Computed values

| Compound | Symmetry | System | Functional | Remark | Specific surface energy [J/m2] |
|---|---|---|---|---|---|
| Na4CdO3 | P21/c | (001) surface | r²SCAN+rVV10 | - | 0.68 |
| MgZnSnSb2Te | P3m1 | (10-10) surface | r²SCAN+rVV10 | - | 0.58 |
| SrMn3O4 | Cc | (201) surface | r²SCAN+U | - | 0.90 |
| AlTe | R3m | (0001) surface | r²SCAN | - | 0.03 |
| Mn3IrAl | P212121 | (120) surface | r²SCAN | - | 1.98 |
| hexagonal NbWFe4 intermetallic | P63mc | (10-10) facet | PBEsol | - | 3.37 |
| CaY2O4 | I-42d | (321) surface | r²SCAN | - | 1.32 |
| Fe4Si5O5(PO4)(P2O7)5 | P1 | (1-10) surface | r²SCAN+U | - | 0.82 |
| Cr5S8 | C2/m | (31-2) surface | r²SCAN | - | 0.70 |
| La4Cr4O11 | P2/c | (212) surface | r²SCAN+U | - | 1.36 |
| rhombohedral Be12MgC5N2 | R-3m | (01-15) facet | r²SCAN | may be polar | 1.82 |
| tetragonal Nb2Tc intermetallic | I4/mmm | (1 0 5) facet | r²SCAN | - | 2.94 |
| tetragonal Nb2RuRh4Pt intermetallic | I4/mmm | (1 0 1) facet | r²SCAN | - | 2.46 |
| tetragonal CoFe4SiB2 | I4/mcm | (1 0 3) facet | r²SCAN | - | 2.35 |
| cubic copper oxide Cu3O4 | Fm-3m | (2 1 0) facet | r²SCAN | - | 0.37 |
| keutschite (Cu2AgAsS4) | - | (1 0 2) facet | r²SCAN+rVV10 | - | 0.52 |